* AlN [Fm-3m], Ag substituting for Al, 1 in 27: WC (remark: doubtful: the moment doesn't fit the electron count, so bands are partly filled on this k-mesh) net spin moment of the cell 1.515 μB, largest spin moment on one atom 0.471 μB
* cobalt chromium phosphide CoCrP2 [No. 11], (010) facet, 7.7 Å thick film: DFT-PBEsol work function 4.79 eV
* ordered In0.625Al0.375N [No. 6], C substituting for N (CN) (site 1 of 6), sublattice concentration 1/16: SevenNet-0 (machine-learned potential) substitution energy 2.56 eV
* RhSn2 intermetallic [No. 140], (101) facet, 8.5 Å thick film: DFT (LDA) (remark: doubtful) density of states within about 0.2 eV of the Fermi level 0.563 states/eV per atom